A neutral V_S center (next to 3 Sn) in SnPt3S2Se6 (No. 156) (36-atom cell, chemical potentials of the pure elements) was studied in PBE+D3(BJ) (remark: doubtful: it relaxed to a cell whose proportions differ from the given one's by over 8%), where its formation energy E_f equals 1.59 eV.